DFT results

Crystal & Space group & System & Method & Minimum Mo–Mo nearest-neighbor distance [Å] & Smallest separation between any molybdenum atom and its nearest aluminum neighbour [Å] & Minimum Al–Al nearest-neighbor distance [Å] \\
\hline
Al5Mo & R-3c & randomly placed Mo vacancies, 6.2 per 100 lattice sites, or 38% of the Mo sites & DFT (PBEsol) & 4.83 & 2.68 & 2.66 \\